First-principles data

Compound & Symmetry & Method & Result & experiment \\
\hline
RbAlSb2 & Cc & r2SCAN+rVV10 & mass per unit volume 4.18 g cm⁻³; E_hull (compound itself excluded from the hull) 6 meV/atom; cohesive energy 2.96 eV/atom & - \\
Br₅Cs₂SrTl & No. 36 & r²SCAN & total magnetic moment per atom 0.00 μB/atom & - \\
BrLi & No. 216 & r2SCANh & calculated band-gap energy 6.28 eV & BrLi (NaCl structure, Fm-3m): band gap = 7.95 eV \\
CuGa₂Pt₅ & No. 139 & r²SCAN & mass per unit volume 16.85 g cm⁻³; E_hull (compound itself excluded from the hull) 18 meV/atom; cohesive energy 5.23 eV/atom; D(EF) 0.38 per eV per atom & - \\